Calculated properties

* (Zn, Ti)-codoped w-AlN with Zn on 8.33% and Ti on 8.33% of cation sites, (0001) film, in-plane biaxial strain +1%, a single quasi-random Al40Zn4Ti4N48 configuration: LDA (remark: the same calculation in r2SCAN+rVV10 missed its lab check) thickness-mode electromechanical coupling coefficient kt² 13.1 %